| crystal | space group | theory | result |
|---|---|---|---|
| hexagonal Ta5N6 | P6_3/mcm, #193 | r2SCAN meta-GGA | S11 + S12 at 0 K 1.59 1/TPa; 0 K compliance matrix element S13 -0.49 1/TPa; 0 K compliance matrix element S33 2.09 1/TPa |
| Mg3Nb6O11 | P-3m1 | r2SCAN meta-GGA | S11 + S12 at 0 K 2.64 1/TPa; 0 K compliance matrix element S13 -0.95 1/TPa; 0 K compliance matrix element S33 3.70 1/TPa |
| ZrTi2Ni9 | R-3m | r2SCAN meta-GGA | S11 + S12 at 0 K 2.58 1/TPa; 0 K compliance matrix element S13 -0.87 1/TPa; 0 K compliance matrix element S33 3.35 1/TPa |
| trirutile FeTa2O6 | - | r2SCAN+U | S11 + S12 at 0 K 3.27 1/TPa; 0 K compliance matrix element S13 -1.39 1/TPa; 0 K compliance matrix element S33 4.01 1/TPa |
| tetragonal CaV4O9 | P4/n, #85 | r2SCAN+U | S11 + S12 at 0 K 4.47 1/TPa; 0 K compliance matrix element S13 -2.71 1/TPa; 0 K compliance matrix element S33 22.0 1/TPa |
| Ta5B6 | Cmmm | r2SCAN meta-GGA | 0 K compliance matrix element S11 1.99 1/TPa; 0 K compliance matrix element S22 1.88 1/TPa; 0 K compliance matrix element S33 2.32 1/TPa; 0 K compliance matrix element S12 -0.29 1/TPa; 0 K compliance matrix element S13 -0.61 1/TPa; 0 K compliance matrix element S23 -0.51 1/TPa |
| Ba2In2O5 | Ima2 | r2SCAN meta-GGA | 0 K compliance matrix element S11 11.4 1/TPa; 0 K compliance matrix element S22 10.2 1/TPa; 0 K compliance matrix element S33 8.24 1/TPa; 0 K compliance matrix element S12 -5.39 1/TPa; 0 K compliance matrix element S13 -3.44 1/TPa; 0 K compliance matrix element S23 -1.13 1/TPa |
| cherepanovite (RhAs) | - | r2SCAN meta-GGA | 0 K compliance matrix element S11 6.20 1/TPa; 0 K compliance matrix element S22 6.97 1/TPa; 0 K compliance matrix element S33 6.88 1/TPa; 0 K compliance matrix element S12 -2.52 1/TPa; 0 K compliance matrix element S13 -2.08 1/TPa; 0 K compliance matrix element S23 -2.43 1/TPa |